Relaxed structures from a DFT study of Ce on Al's site in GaAlAs2 (P-4m2)

They can include metastable forms and reference structures, such as a clean host or a free molecule. Learned potentials proposed many of the starting structures, and made any amorphous part.

A periodic cell (Al11As24CeGa12, charge -1, atomic moments summing to 1.3 μB), relaxed in r2SCAN with forces of up to 0.19 eV/Å left:
48
Lattice="-4.0142 -8.0284 -5.6691 4.0142 -8.0284 5.6691 -8.0284 4.0142 5.6691" pbc="T T T"
Al -1.987 -9.954 -2.801
Al -6.157 -6.07 -2.811
As -2.014 -11.988 -1.483
As -5.988 -8.03 -1.359
As -5.927 -4.052 -1.45
As -1.982 -8.05 -1.319
As -1.967 -3.949 -1.279
Ga -0.051 -0.088 -0.061
Ga -3.982 -12.055 0.021
Ga -8.011 -8.026 0.048
Ga -7.927 -4.045 -0.035
Ga -3.967 -8.055 0.072
Ga 0.009 -8.028 0.057
Ga -3.964 -3.97 0.084
Ga 0.032 -3.981 0.089
As -0.674 -14.076 0.979
As -7.738 -2.016 1.268
As 0.007 -10.057 1.423
As -8 -6.004 1.445
As 0.038 -6.008 1.43
As -4.022 -10.07 1.469
As -3.986 -6.016 1.452
As -3.963 -1.966 1.494
As 0.04 -1.959 1.464
Ce -10.309 -1.964 2.404
Al -1.987 -10.049 2.838
Al -1.959 -5.996 2.831
Al -6.03 -10.052 2.859
Al 1.966 -10.107 2.86
Al -5.993 -6.027 2.859
Al 2.016 -6.014 2.863
Al -5.954 -1.987 2.889
Al -1.954 -1.988 2.878
As 1.972 -8.075 4.17
As -1.944 -8.009 4.2
As -6.003 -12.043 4.278
As -5.988 -8.043 4.255
As -6.018 -4.019 4.268
As -1.986 -4.009 4.268
As -6.017 0.018 4.293
Ga -8.046 -7.962 5.622
Ga -3.923 -8.016 5.629
Ga 0.022 -8.027 5.689
Ga -4.007 -4.029 5.686
As -4.066 -6.044 7.097
As -0.121 -6.027 7.12
As -4.015 -2.025 7.106
Al -2.09 -6.021 8.533

A periodic cell (Al11As24CeGa12, atomic moments summing to 0.9 μB), relaxed in r2SCAN with forces of up to 0.18 eV/Å left:
48
Lattice="-4.0142 -8.0284 -5.6691 4.0142 -8.0284 5.6691 -8.0284 4.0142 5.6691" pbc="T T T"
Ga -3.982 -7.956 -5.594
Al -5.886 -6.062 -2.911
As -5.994 -4.069 -1.507
As -1.987 -12.126 -1.381
As -6.063 -8.021 -1.423
As -2.16 -8.388 -1.187
As -2.106 -3.651 -1.215
Ga -8.007 -4.082 -0.136
Ga 0.03 -12.153 0.083
Ga -0.063 -8.152 0.078
Ga -4.161 -8.095 0.123
Ga -4.121 -3.964 0.064
Ga -0.031 -3.857 0.068
As -7.746 -2.002 1.057
As -0.022 -5.993 1.333
As -8.057 -6.023 1.383
As -4.044 -6.011 1.425
As -3.946 -1.952 1.444
As -4.081 -10.104 1.502
As 0.032 -10.106 1.481
As 0.053 -1.938 1.508
As 0.257 -14.078 1.57
Al -5.95 -1.974 2.729
Al -2.017 -10.043 2.835
Al -6.067 -6.026 2.812
Al -1.996 -5.978 2.774
Al 1.979 -6.009 2.803
Al -6.086 -10.069 2.861
Al -9.998 -6.132 2.885
Al -1.966 -2.005 2.873
Ce -9.267 -2.018 3.391
As -1.948 -7.976 4.149
As -6.067 -12.083 4.231
As -6.058 -8.027 4.221
As -6.132 -3.987 4.188
As -2.03 -4.02 4.247
As -6.125 0.007 4.192
As 2.055 -7.943 4.255
Ga -3.974 -7.96 5.517
Ga 0.02 -7.999 5.634
Ga -4.08 -4 5.627
Ga -4.083 -0.011 5.632
Ga -0.013 -4.04 5.684
As -4.029 -6.022 7.035
As 0.044 -6.039 7.102
As -4.049 -2.005 7.056
Al -2.014 -6.017 8.451
Al -5.988 -5.91 8.522

A periodic cell (Al23As48CeGa24, charge +1), relaxed in r2SCAN:
96
Lattice="8.0284 0 -11.3381 4.0142 12.0426 -5.6691 8.0284 4.0142 11.3381" pbc="T T T"
Al 10.062 10.031 -14.163
As 10.029 8.025 -12.759
As 10.022 12.043 -12.759
As 13.942 11.708 -12.591
Ga 12.035 8.03 -11.346
Ga 8.092 0.071 -11.249
Ga 8.104 3.947 -11.232
Ga 11.936 11.989 -11.244
As 16.029 14.06 -9.959
As 8.033 6.035 -9.919
As 12.05 6.022 -9.929
As 8.019 10.038 -9.921
As 12.027 9.984 -9.868
As 8.312 2.003 -9.718
Al 6.158 2.011 -8.508
Al 6.03 6.041 -8.505
Al 10.033 6.168 -8.534
Al 10.021 10.038 -8.509
Al 14.049 10.023 -8.483
Ce 10.847 2.01 -7.91
As 6.015 4.028 -7.097
As 6.015 8.04 -7.093
As 14.062 8.016 -7.081
As 10.044 8.098 -7.058
As 6.021 12.042 -7.1
As 10.098 12.029 -7.131
As 14.079 12.043 -7.099
As 9.934 4.364 -6.923
Ga 8.075 11.967 -5.776
Ga 4.019 4.015 -5.666
Ga 8.021 8.04 -5.679
Ga 12.062 8.058 -5.658
Ga 12.081 12.02 -5.678
Ga 16.076 12.045 -5.664
Ga 7.926 4.085 -5.578
Ga 12.033 4.144 -5.594
As 8.031 2.016 -4.25
As 4.008 6.03 -4.259
As 4.023 10.034 -4.253
As 8.036 10.04 -4.251
As 16.06 10.036 -4.252
As 12.155 14.052 -4.297
As 16.099 14.054 -4.25
As 4.027 2.007 -4.25
As 8.019 6.087 -4.199
As 12.086 6.095 -4.172
As 12.071 10.042 -4.22
Al 6.019 9.902 -2.863
Al 10.162 14.052 -2.939
Al 2.025 2.004 -2.842
Al 6.028 2.007 -2.839
Al 10.031 2.015 -2.831
Al 6.009 6.028 -2.846
Al 10.042 6.043 -2.811
Al 14.107 6.039 -2.778
Al 10.04 10.03 -2.842
Al 14.082 10.02 -2.802
Al 14.111 14.052 -2.832
As 6.087 4.032 -1.471
As 9.978 12.067 -1.456
As 2.007 4.016 -1.433
As 10.085 4.026 -1.424
As 14.108 4.026 -1.385
As 6.028 7.966 -1.393
As 10.066 8.043 -1.399
As 14.124 8.028 -1.355
As 14.037 12.047 -1.426
Ga 4.065 4.093 -0.116
Ga 8.072 4.034 -0.022
Ga 12.09 4.031 0.013
Ga 8.05 7.999 0.001
Ga 12.086 8.018 0.018
Ga 16.043 12.047 -0.004
Ga 12.021 12.053 -0.01
Ga 8.016 11.929 0.074
As 4.255 2.011 1.131
As 8.065 6.008 1.433
As 12.049 10.044 1.412
As 12.03 14.053 1.406
As 12.123 6.023 1.451
As 8.056 9.966 1.48
Al 6.03 6.028 2.815
Al 10.087 6.022 2.837
Al 10.04 14.075 2.829
Al 14.039 14.053 2.825
Al 10.075 10.024 2.862
As 5.964 3.998 4.209
As 10.025 4.016 4.243
As 10.031 12.056 4.228
As 10.048 8.018 4.26
Ga 8.008 4.009 5.654
Ga 12.028 4.016 5.668
Ga 8.041 8.023 5.677
Ga 12.032 12.055 5.657
As 8.037 6.012 7.084
Al 10.033 10.038 8.496

A periodic cell (Al23As48CeGa24, atomic moments summing to 0.9 μB), relaxed in r2SCAN:
96
Lattice="8.0284 0 -11.3381 4.0142 12.0426 -5.6691 8.0284 4.0142 11.3381" pbc="T T T"
Al 10.053 10.038 -14.168
As 10.03 8.027 -12.761
As 10.036 12.049 -12.758
As 14.056 11.748 -12.551
Ga 12.032 8.024 -11.336
Ga 12.006 11.993 -11.277
As 7.734 2.01 -10.123
As 8.031 6.024 -9.912
As 12.027 6.018 -9.916
As 8.023 10.038 -9.918
As 12.024 9.994 -9.877
As 16.041 14.036 -9.931
Ce 10.018 1.996 -8.505
Al 6.026 6.022 -8.499
Al 10.031 6.102 -8.486
Al 10.025 10.035 -8.505
Al 14.049 10.029 -8.487
As 6.024 4.013 -7.086
As 6.019 8.031 -7.091
As 14.049 8.022 -7.08
As 10.027 8.081 -7.07
As 6.018 12.045 -7.098
As 10.066 12.037 -7.135
As 14.057 12.05 -7.096
As 10.044 4.291 -6.893
Ga 4.018 4.006 -5.662
Ga 8.021 8.045 -5.667
Ga 12.041 8.043 -5.662
Ga 8.069 12.014 -5.732
Ga 16.062 12.044 -5.672
Ga 12.046 12.054 -5.683
Ga 7.998 4.068 -5.61
Ga 12.084 4.065 -5.598
As 8.03 2.009 -4.258
As 4.012 6.02 -4.254
As 12.023 10.059 -4.259
As 12.117 14.051 -4.25
As 16.092 14.056 -4.255
As 4.025 2.002 -4.245
As 8.011 6.071 -4.214
As 12.07 6.068 -4.199
As 4.024 10.038 -4.248
As 8.021 10.05 -4.244
As 16.053 10.042 -4.248
Al 14.029 10.073 -2.866
Al 2.013 2.009 -2.841
Al 6.03 2.01 -2.843
Al 10.031 2.012 -2.838
Al 6.013 6.022 -2.838
Al 10.036 6.032 -2.825
Al 14.07 6.045 -2.809
Al 6.022 9.953 -2.82
Al 10.027 10.044 -2.835
Al 10.124 14.057 -2.844
Al 14.1 14.052 -2.835
As 6.055 4.027 -1.463
As 14.014 3.984 -1.474
As 14.013 8.084 -1.457
As 2.004 4.018 -1.428
As 10.031 4.018 -1.426
As 6.011 7.975 -1.403
As 10.025 8.039 -1.42
As 10.036 12.05 -1.423
As 14.051 12.05 -1.42
Ga 4.056 4.056 -0.065
Ga 16.009 8.077 -0.059
Ga 8.029 4.016 0.001
Ga 12.037 4.02 -0.009
Ga 8.023 8.021 0.008
Ga 12.029 8.036 0.001
Ga 12.043 12.042 -0.002
Ga 16.053 12.044 0.002
Ga 8.073 11.979 0.065
As 4.296 2.015 1.228
As 7.995 6.017 1.425
As 11.966 6.023 1.418
As 12.053 10.036 1.425
As 12.039 14.049 1.417
As 8.057 9.989 1.483
Al 5.999 6.021 2.839
Al 9.987 6.019 2.839
Al 13.96 6.024 2.822
Al 10.017 14.024 2.804
Al 14.044 14.05 2.829
Al 10.065 10.015 2.864
As 10.034 4.013 4.245
As 10.038 12.04 4.246
As 6.02 4.017 4.254
As 10.038 8.015 4.264
Ga 11.992 16.017 5.603
Ga 8.03 4.017 5.67
Ga 12.037 4.012 5.665
Ga 8.027 8.029 5.679
Ga 12.04 12.045 5.669
As 8.03 6.021 7.098
Al 10.035 10.037 8.496

A periodic cell (Al23As48CeGa24, charge +1), relaxed in r2SCAN:
96
Lattice="8.0284 0 -11.3381 4.0142 12.0426 -5.6691 8.0284 4.0142 11.3381" pbc="T T T"
As 10.023 8.035 -12.779
As 10.08 12.064 -12.806
Ga 12.007 8.014 -11.334
Ga 12.035 11.922 -11.271
As 7.787 2.012 -10.223
As 8.03 6.047 -9.931
As 12.025 6.017 -9.916
As 8.029 10.052 -9.938
As 16.032 14.036 -9.926
As 11.998 9.979 -9.836
Al 10.032 6.167 -8.525
Al 14.037 10.034 -8.458
Al 9.974 10.099 -8.447
Ce 9.234 2.001 -7.917
As 6.071 3.999 -7.133
As 6.011 8.029 -7.107
As 14.04 8.025 -7.063
As 10.013 8.104 -7.056
As 6.011 12.044 -7.113
As 14.018 12.055 -7.076
As 9.971 12.1 -7.041
As 10.145 4.356 -6.917
Ga 4.037 3.986 -5.674
Ga 7.997 8.046 -5.666
Ga 16.038 12.044 -5.669
Ga 12 12.074 -5.661
Ga 8.034 4.131 -5.608
Ga 12.154 4.077 -5.564
Ga 12.03 8.053 -5.647
Ga 7.945 12.119 -5.585
As 4.022 2 -4.252
As 8.048 2.005 -4.303
As 4.014 6.008 -4.274
As 3.999 10.025 -4.267
As 12.006 10.068 -4.252
As 7.977 6.076 -4.175
As 12.042 6.077 -4.179
As 8.009 10.043 -4.248
As 16.043 10.043 -4.249
As 11.952 14.05 -4.206
As 16.019 14.049 -4.244
Al 6.009 9.896 -2.865
Al 14.017 10.075 -2.869
Al 18.048 14.046 -2.861
Al 6.018 2.007 -2.843
Al 10.023 2.004 -2.833
Al 5.956 5.962 -2.779
Al 10.015 6.026 -2.8
Al 14.061 6.045 -2.816
Al 10.008 10.036 -2.829
Al 13.999 14.059 -2.839
As 13.978 3.987 -1.478
As 13.994 8.081 -1.465
As 2.002 4.021 -1.44
As 5.963 3.962 -1.372
As 9.982 4.005 -1.419
As 5.991 7.96 -1.392
As 10.004 8.041 -1.409
As 10.037 12.039 -1.418
As 14.036 12.058 -1.433
As 6.116 11.689 -1.24
Ga 16.013 8.13 -0.109
Ga 7.983 3.991 0.025
Ga 11.999 3.988 -0.02
Ga 8.006 8.014 0.018
Ga 12.017 8.056 -0.009
Ga 12.044 12.042 -0.004
Ga 16.045 12.064 -0.025
Ga 3.939 3.94 0.084
Ga 8.128 11.966 0.1
As 7.983 6.009 1.43
As 11.938 6.02 1.369
As 12.033 10.04 1.43
As 12.035 14.045 1.416
As 8.037 9.976 1.502
As 3.728 2.008 1.614
Al 13.931 6.026 2.727
Al 5.877 2.011 2.841
Al 9.981 6.02 2.836
Al 14.054 10.046 2.811
Al 10.015 14.023 2.805
Al 14.048 14.053 2.813
Al 5.989 6.032 2.85
Al 10.051 10.009 2.874
As 10.037 4.019 4.24
As 10.014 12.038 4.243
As 6.033 4.022 4.254
As 10.048 8.007 4.265
Ga 11.986 15.97 5.549
Ga 12.052 4.032 5.648
Ga 12.028 12.032 5.647
Ga 8.039 4.013 5.675
Ga 8.029 8.032 5.683
As 8.022 6.022 7.091
Al 10.024 6.026 8.49
Al 10.033 10.038 8.481

A periodic cell (Al11As24CeGa12, charge +1), relaxed in r2SCAN with forces of up to 0.11 eV/Å left:
48
Lattice="-4.0142 -8.0284 -5.6691 4.0142 -8.0284 5.6691 -8.0284 4.0142 5.6691" pbc="T T T"
Al -6.083 -6.038 -2.864
Ce -2.014 -6.057 -2.764
As -2.045 -12.065 -1.453
As -5.984 -4.035 -1.468
As -6.017 -8.015 -1.42
As -2.011 -8.298 -1.194
As -1.985 -3.775 -1.233
Ga -7.988 -4.06 -0.069
Ga -8.028 -8.021 -0.005
Ga -4.085 -8.075 0.094
Ga -4.059 -3.972 0.064
As -0.199 -14.05 1.253
As -7.835 -1.997 1.254
As 0.006 -10.081 1.448
As -8.01 -6.013 1.414
As -4.002 -6.014 1.428
As 0.016 -6.003 1.412
As -4.051 -10.084 1.475
As -3.99 -1.969 1.462
As 0.02 -1.941 1.47
Al -2.013 -10.034 2.832
Al -10.006 -6.061 2.827
Al -6.011 -6.019 2.83
Al -1.982 -5.996 2.816
Al -6.059 -10.056 2.853
Al -5.984 -1.989 2.852
Al -1.986 -2.001 2.863
As -6.032 -12.061 4.247
As -6.03 -8.03 4.226
As -1.973 -8.007 4.195
As 1.967 -8.013 4.213
As -6.027 -4.015 4.234
As -2.014 -4.013 4.243
As -6.025 0.02 4.245
Ga -8.065 -7.983 5.592
Ga -3.982 -7.98 5.583
Ga -0.011 -8.028 5.67
Ga -7.956 -4.045 5.745
Ga -4.019 -4.01 5.659
Ga -0.017 -4.014 5.666
Ga -7.955 0.064 5.745
As -4.024 -6.026 7.066
As -0.05 -6.022 7.073
As -4.017 -2.004 7.072
Al -6.014 -5.987 8.487
Al -2.036 -6.02 8.49
Al -6.012 -2.008 8.482
Ga -4.056 -4.056 11.266

A periodic cell (Al11As24CeGa12, charge +1), relaxed in r2SCAN:
48
Lattice="-4.0142 -8.0284 -5.6691 4.0142 -8.0284 5.6691 -8.0284 4.0142 5.6691" pbc="T T T"
Al -2.051 -10.19 -2.781
Al -6.057 -6.051 -2.848
As -5.998 -4.048 -1.463
As -2.042 -12.162 -1.388
As -6.074 -8.02 -1.389
As -2.026 -4.042 -1.385
As -2.115 -8.472 -1.053
Ga -8 -4.014 -0.094
Ga -0.026 -12.053 0.009
Ga -4.034 -4.023 0.016
Ga -0.024 -4.002 0.021
Ga -0.048 -0.034 0.014
Ga 0.018 -8.097 0.127
Ga -4.187 -8.078 0.169
As -7.681 -1.897 1.123
As -0.081 -14.068 1.392
As -0.016 -6.019 1.42
As -8.09 -5.946 1.449
As -3.958 -2.014 1.424
As -4.099 -10.105 1.518
As 0.003 -10.107 1.497
As -4.063 -6.004 1.451
As -0.008 -2.012 1.465
Al 1.977 -6.095 2.849
Al -6.077 -5.981 2.844
Al -2.017 -5.978 2.81
Ce -9.74 -2.446 2.826
Al -5.931 -1.96 2.829
Al 2.013 -10.102 2.872
Al -6.099 -10.041 2.886
Al -2.041 -10.034 2.856
Al -2 -2.005 2.879
As 1.984 -8.09 4.249
As -6.068 -7.993 4.235
As -1.974 -7.975 4.181
As -6.095 -3.974 4.241
As -6.068 0.035 4.244
As -6.069 -12.044 4.272
As -2.044 -4.008 4.264
Ga -3.995 -7.86 5.534
Ga -0.012 -8.039 5.673
Ga -4.059 -3.959 5.679
Ga -0.043 -4.042 5.702
Ga -4.081 0.05 5.683
As -4.048 -5.976 7.08
As -0.043 -6.046 7.102
As -4.061 -1.963 7.099
Al -2.045 -6 8.497

A periodic cell (Al11As24CeGa12, atomic moments summing to 0.9 μB), relaxed in r2SCAN:
48
Lattice="-4.0142 -8.0284 -5.6691 4.0142 -8.0284 5.6691 -8.0284 4.0142 5.6691" pbc="T T T"
Ga -3.978 -7.942 -5.586
Al -5.877 -6.057 -2.914
Al -1.976 -10.146 -2.784
As -5.999 -4.068 -1.505
As -1.978 -12.127 -1.377
As -6.059 -8.016 -1.426
As -2.168 -8.375 -1.207
As -2.107 -3.661 -1.22
Ga -8.011 -4.077 -0.13
Ga 0.04 -12.164 0.092
Ga -0.076 -8.177 0.072
Ga -4.158 -8.097 0.12
Ga -4.123 -3.965 0.062
Ga -0.036 -3.849 0.072
As -7.767 -1.999 1.07
As -0.02 -6.006 1.323
As -8.064 -6.026 1.381
As -4.044 -6.012 1.424
As -3.941 -1.95 1.433
As -4.079 -10.106 1.498
As 0.031 -10.116 1.488
As 0.045 -1.929 1.51
As 0.28 -14.078 1.591
Al -5.947 -1.973 2.719
Al -2.019 -10.042 2.837
Al -6.071 -6.023 2.808
Al -1.994 -5.981 2.77
Al 1.977 -6.009 2.805
Al -6.088 -10.065 2.854
Al -1.974 -2.004 2.876
Ce -9.206 -2.021 3.425
As -1.955 -7.977 4.149
As -6.068 -12.076 4.23
As -6.059 -8.026 4.217
As -6.139 -3.986 4.19
As -2.033 -4.024 4.246
As -6.131 0.009 4.191
As 2.055 -7.942 4.258
Ga -3.98 -7.964 5.519
Ga 0.017 -7.992 5.63
Ga -4.082 -4.002 5.624
Ga -4.082 -0.013 5.624
Ga -0.009 -4.042 5.677
As -4.034 -6.023 7.035
As 0.048 -6.034 7.103
As -4.056 -2.007 7.052
Al -2.017 -6.013 8.447
Al -5.99 -5.911 8.526

A periodic cell (Al11As24CeGa12, atomic moments summing to 0.9 μB), relaxed in r2SCAN with forces of up to 0.22 eV/Å left:
48
Lattice="-4.0142 -8.0284 -5.6691 4.0142 -8.0284 5.6691 -8.0284 4.0142 5.6691" pbc="T T T"
Al -1.96 -10.097 -2.766
Al -6.018 -6.081 -2.829
As -2.008 -12.099 -1.403
As -6.009 -8.049 -1.362
As -5.962 -4.083 -1.441
As -2.029 -8.342 -1.134
As -2.005 -3.75 -1.15
Ga -7.967 -4.097 -0.058
Ga -3.996 -12.074 0.049
Ga -0.014 -12.059 0.015
Ga -0.017 -0.042 0.011
Ga 0.042 -8.095 0.114
Ga -4.061 -3.984 0.121
Ga 0.053 -3.951 0.117
Ga -4.071 -8.104 0.15
As -7.697 -2.032 1.186
As -0.104 -14.083 1.362
As 0.038 -6.019 1.436
As -4.041 -10.113 1.534
As 0.038 -10.104 1.497
As -8.008 -6.039 1.455
As -3.997 -6.037 1.479
As -3.958 -1.984 1.522
As 0.058 -1.968 1.524
Al -1.954 -6.007 2.842
Al -6.049 -10.088 2.903
Al -1.987 -10.066 2.877
Al 2.033 -10.029 2.885
Al -6.01 -6.048 2.875
Al 2.022 -6.047 2.866
Al -5.957 -2.01 2.881
Al -1.949 -2.024 2.911
Ce -9.84 -2.037 2.976
As -1.937 -8.015 4.214
As -6.032 -12.098 4.286
As -6.021 -8.057 4.275
As 2.008 -8.03 4.255
As -6.032 -4.036 4.277
As -1.988 -4.037 4.293
As -6.038 -0.004 4.288
Ga -3.946 -8.003 5.6
Ga 0.022 -8.051 5.706
Ga -4.011 -4.038 5.697
Ga -4.019 -0.022 5.704
As -4.015 -6.059 7.103
As -0.011 -6.055 7.131
As -4.01 -2.034 7.116
Al -2.019 -6.049 8.522

A periodic cell (Al23As48CeGa24, atomic moments summing to 0.9 μB), relaxed in r2SCAN with forces of up to 0.18 eV/Å left:
96
Lattice="8.0284 0 -11.3381 4.0142 12.0426 -5.6691 8.0284 4.0142 11.3381" pbc="T T T"
Al 10.063 10.039 -14.165
As 10.037 8.032 -12.755
As 10.041 12.049 -12.752
As 14.046 11.747 -12.538
Ga 8.029 8.035 -11.335
Ga 12.04 8.025 -11.331
Ga 12.001 11.996 -11.266
As 7.799 2.019 -10.075
As 8.041 6.036 -9.9
As 12.037 6.023 -9.909
As 8.022 10.042 -9.915
As 12.03 9.995 -9.868
As 16.052 14.051 -9.925
Ce 10.127 1.989 -8.475
Al 6.033 6.027 -8.493
Al 10.041 6.105 -8.479
Al 10.028 10.036 -8.504
Al 14.059 10.031 -8.485
As 6.031 4.016 -7.084
As 6.025 8.036 -7.085
As 14.055 8.025 -7.076
As 10.035 8.086 -7.066
As 6.026 12.047 -7.092
As 10.079 12.036 -7.135
As 14.066 12.05 -7.089
As 10.039 4.292 -6.89
Ga 4.013 0.002 -5.668
Ga 4.024 4.013 -5.66
Ga 4.018 8.038 -5.666
Ga 8.03 8.047 -5.663
Ga 12.05 8.05 -5.657
Ga 8.081 12.011 -5.737
Ga 12.056 12.054 -5.677
Ga 16.072 12.051 -5.664
Ga 7.997 4.071 -5.603
Ga 12.082 4.077 -5.594
As 4.03 2.01 -4.242
As 8.038 2.016 -4.247
As 4.014 6.03 -4.249
As 8.026 6.077 -4.208
As 12.081 6.078 -4.19
As 4.037 10.044 -4.236
As 16.058 10.049 -4.241
As 8.03 10.056 -4.239
As 12.037 10.063 -4.247
As 12.129 14.059 -4.245
As 16.099 14.062 -4.244
Al 2.021 2.011 -2.834
Al 6.035 2.012 -2.839
Al 10.042 2.013 -2.831
Al 2.01 6.026 -2.835
Al 6.023 6.028 -2.84
Al 10.048 6.037 -2.817
Al 14.082 6.046 -2.803
Al 6.032 9.953 -2.812
Al 10.035 10.046 -2.831
Al 14.04 10.068 -2.848
Al 10.136 14.058 -2.846
Al 14.108 14.057 -2.829
As 6.07 4.036 -1.464
As 14.032 3.997 -1.454
As 2.009 4.022 -1.42
As 10.046 4.022 -1.42
As 6.019 7.976 -1.397
As 10.037 8.045 -1.411
As 14.03 8.077 -1.437
As 10.037 12.053 -1.42
As 14.056 12.056 -1.416
Ga 4.067 4.066 -0.071
Ga 8.044 4.023 0.004
Ga 12.052 4.024 0.002
Ga 8.034 8.027 0.012
Ga 12.041 8.043 0.01
Ga 16.028 8.078 -0.033
Ga 12.045 12.046 0.001
Ga 8.072 11.987 0.068
As 4.333 2.02 1.201
As 8.013 6.025 1.432
As 11.992 6.032 1.425
As 12.058 10.046 1.434
As 12.042 14.056 1.421
As 8.066 9.998 1.484
Al 6.011 6.023 2.841
Al 10.008 6.021 2.844
Al 13.986 6.024 2.829
Al 10.027 14.035 2.816
Al 14.045 14.052 2.834
Al 10.069 10.018 2.869
As 6.018 4.018 4.255
As 10.037 4.019 4.255
As 10.044 8.019 4.271
As 10.046 12.044 4.25
Ga 12.013 16.029 5.626
Ga 8.027 4.02 5.671
Ga 8.032 8.034 5.683
As 8.041 6.028 7.101

A periodic cell (Al11As24CeGa12, charge +1), relaxed in HSE06 with forces of up to 0.12 eV/Å left:
48
Lattice="-4.0142 -8.0284 -5.6691 4.0142 -8.0284 5.6691 -8.0284 4.0142 5.6691" pbc="T T T"
Ga -3.946 -7.926 -5.562
As -3.662 -6.041 -4.004
Al -5.86 -6.049 -2.891
As -6.008 -4.048 -1.493
As -1.971 -12.13 -1.357
As -6.078 -8.02 -1.435
As -2.184 -8.31 -1.275
As -2.13 -3.73 -1.296
Ga -8.027 -4.098 -0.134
Ga -0.037 -3.864 0.047
Ga 0.063 -12.17 0.112
Ga -0.063 -8.155 0.058
Ga -4.189 -8.092 0.118
Ga -4.141 -3.992 0.07
As -7.846 -2.002 1.113
As -0.04 -5.998 1.322
As -8.071 -6.033 1.377
As -4.058 -6.024 1.433
As -3.949 -1.962 1.406
As -4.063 -10.102 1.477
As 0.016 -10.099 1.477
As 0.017 -1.945 1.494
Al -5.945 -1.986 2.722
Al -6.075 -10.059 2.84
Al -2.024 -10.032 2.84
Al -6.087 -6.03 2.809
Al -2.015 -5.991 2.782
Al 1.982 -6.012 2.8
Al -10.012 -6.16 2.859
Al -1.994 -2.014 2.878
Ce -9.12 -2.024 3.489
As -6.068 -12.07 4.219
As -6.059 -8.031 4.218
As -1.954 -7.986 4.171
As -6.134 -3.987 4.184
As -2.03 -4.03 4.242
As -6.128 0 4.174
As 2.07 -7.939 4.288
Ga -3.988 -7.941 5.52
Ga 0.021 -7.983 5.639
Ga -4.072 -3.99 5.625
Ga -4.09 -0.015 5.627
Ga -0.012 -4.045 5.676
As -4.02 -6.008 7.033
As 0.073 -6.031 7.11
As -4.052 -2.003 7.053
Al -2.001 -6.012 8.442
Al -5.982 -5.879 8.501

A periodic cell (Al11As24CeGa12, charge +1), relaxed in HSE06 with forces of up to 0.15 eV/Å left:
48
Lattice="-4.0142 -8.0284 -5.6691 4.0142 -8.0284 5.6691 -8.0284 4.0142 5.6691" pbc="T T T"
Al -5.983 -6.027 -2.898
Ce -1.706 -6.073 -2.187
As -6.038 -8.019 -1.456
As -6.014 -4.035 -1.475
As -1.983 -12.134 -1.404
As -2.032 -3.512 -1.16
As -2.051 -8.617 -1.083
Ga -8.015 -4.019 -0.07
Ga -4.148 -8.091 0.084
Ga -4.113 -3.942 0.058
As -0.009 -6.012 1.336
As -7.957 -1.987 1.274
As -8.005 -6.02 1.359
As -4.001 -6.014 1.391
As 0.107 -14.065 1.493
As -4.051 -10.104 1.474
As 0.031 -10.105 1.477
As -3.998 -1.944 1.456
As 0.04 -1.945 1.48
Al -6.067 -10.055 2.848
Al -2.008 -10.028 2.839
Al -9.974 -6.168 2.777
Al -6.03 -6.031 2.8
Al -1.984 -6.009 2.791
Al -6.031 -1.978 2.782
Al -1.984 -2.01 2.846
As -6.04 -12.058 4.235
As -6.025 -8.026 4.213
As -1.974 -7.998 4.191
As -6.038 -4.006 4.187
As -1.997 -4.021 4.215
As -6.049 0.018 4.209
As 2.032 -7.95 4.256
Ga -3.987 -7.997 5.583
Ga 0.007 -8.007 5.647
Ga -4.017 -3.998 5.616
Ga -4.031 -0.004 5.624
Ga -8.003 -11.999 5.694
Ga -7.989 -8.087 5.694
Ga -7.946 -4.115 5.731
Ga -0.004 -4.033 5.656
Ga -7.964 0.115 5.721
As -3.992 -6.006 7.021
As -4.016 -2.004 7.041
As 0.002 -6.023 7.085
Al -5.961 -5.881 8.447
Al -6.016 -2.013 8.444
Al -2.015 -6.004 8.472

A periodic cell (Al11As24CeGa12, net moment 1 μB), relaxed in HSE06 with forces of up to 0.20 eV/Å left:
48
Lattice="-4.0142 -8.0284 -5.6691 4.0142 -8.0284 5.6691 -8.0284 4.0142 5.6691" pbc="T T T"
Al -6.084 -6.047 -2.885
Ce -2.007 -6.014 -2.772
As -2.055 -12.068 -1.471
As -5.973 -4.053 -1.477
As -6.014 -8.015 -1.413
As -2.001 -8.331 -1.166
As -1.987 -3.699 -1.173
Ga -0.057 -12.014 -0.079
Ga -7.975 -4.059 -0.08
Ga -8.029 -8.022 -0.003
Ga -4.066 -8.082 0.093
Ga 0.056 -8.083 0.086
Ga -4.055 -3.957 0.078
Ga 0.063 -3.931 0.089
As -0.263 -14.062 1.2
As -7.752 -2.008 1.203
As -8.016 -6.013 1.414
As -4.009 -6.017 1.429
As 0.018 -6.003 1.398
As -4.057 -10.085 1.481
As 0.015 -10.101 1.455
As -3.978 -1.958 1.475
As 0.041 -1.932 1.479
Al -2.01 -10.046 2.831
Al 2.008 -10.002 2.836
Al -6.018 -6.018 2.834
Al -1.978 -5.992 2.803
Al -5.972 -1.986 2.846
Al -6.057 -10.06 2.863
Al -10.006 -6.052 2.851
Al -1.97 -1.994 2.862
As -6.037 -12.068 4.249
As -6.03 -8.029 4.232
As -1.969 -8.001 4.176
As 1.961 -8.006 4.191
As -6.032 -4.011 4.24
As -2.009 -4.011 4.241
As -6.034 0.018 4.253
Ga 3.953 -8.071 5.592
Ga -3.965 -7.993 5.582
Ga -0.009 -8.026 5.663
Ga -4.02 -4.011 5.659
Ga -0.013 -4.02 5.672
As -4.037 -6.031 7.064
As -0.068 -6.027 7.08
As -4.016 -2.007 7.077
Al -2.051 -6.024 8.492
Al -6.022 -2.005 8.48
